Formula; Space group; Method; Remark; ΔE_mix vs. R-3m In3Se and R-3m Y3Se [meV per atom]
Y4In5Se3; C2/m; BLYP; doubtful: it includes the strain energy of another functional's geometry; -366.0